Simulation summary

[r2SCAN] ScSnV [P4/nmm] (remark: elastically unstable): density = 5.77 g/cm³